[PBEsol] YPd₇ [Fm3̄m], tantalum-for-yttrium substitution, sublattice concentration 1/4 (remark: doubtful): density of states within about 0.4 eV of the Fermi level = 1.004 states/eV per atom
[r2SCAN+SOC] ordered Sc₂Te₀.₅Se₀.₅ [Cmcm]: density of states within about 0.4 eV of the Fermi level = 0.795 states/eV per atom
[PBEsol] HfZr₂Ru₃ [P4/mmm]: density of states within about 0.4 eV of the Fermi level = 0.335 states/eV per atom
[r2SCAN+SOC] Ti₆PdSb [Pm3̄], cobalt-for-palladium substitution, sublattice concentration 1/4 (remark: doubtful: the average over energy may be far from the value at the Fermi level itself, and can even change the other way): density of states within about 0.4 eV of the Fermi level = 1.083 states/eV per atom
[PBEsol] TiIrCoAl [F4̄3m]: density of states within about 0.4 eV of the Fermi level = 0.514 states/eV per atom, spin polarisation near the Fermi level = 38.96 %, largest spin moment on one atom = 0.929 μB
[r2SCAN+D3(BJ)-ATM] Pd₃Au₈ [C2/m]: density of states within about 0.4 eV of the Fermi level = 0.297 states/eV per atom
[r2SCAN+SOC] Mg2RhAu [Fm-3m]: density of states within about 0.4 eV of the Fermi level = 0.376 states/eV per atom
[vdW-DF2] LaRu₄B₄ [P4₂/n], calcium-for-lanthanum substitution, sublattice concentration 1/4: density of states within about 0.4 eV of the Fermi level = 0.587 states/eV per atom
[r2SCAN] CaInN [P4/nmm]: density of states within about 0.4 eV of the Fermi level = 0.098 states/eV per atom
[r2SCAN] SrCaPtLi [Cm]: density of states within about 0.4 eV of the Fermi level = 0.536 states/eV per atom, energy of mixing from Sr2PtLi and Ca2PtLi in the R3m structure = 1.390 meV/atom
[r2SCAN-L] Hf2V3Fe [R-3m], neutral Hf vacancy, 24-atom cell: density of states within about 0.4 eV of the Fermi level = 1.253 states/eV per atom
[HISS] TiNb₂WC₂ [Pm], silicon-for-carbon substitution (next to 5 Nb and 1 Ti), sublattice concentration 1/8: density of states within about 0.4 eV of the Fermi level = 0.309 states/eV per atom
[PBEsol] Co₂HfSi₂ [I4/mmm], iridium-for-hafnium substitution, dopant: Ir, 11.1%: density of states within about 0.4 eV of the Fermi level = 0.554 states/eV per atom
[HSE06] ordered Hf₀.₅Ti₀.₅NiCuIn [P4̄m2]: density of states within about 0.4 eV of the Fermi level = 0.327 states/eV per atom
[r2SCAN] MnFeBr₄ [R3̄m], selenium-for-bromine substitution (next to 3 Mn), sublattice concentration 1/16 (remark: doubtful: the cells may be in different spin or electronic states, so their differences needn't come from the stated change): density of states within about 0.4 eV of the Fermi level = 0.389 states/eV per atom
[HISS] TiNb7 [I4/mmm]: density of states within about 0.4 eV of the Fermi level = 1.178 states/eV per atom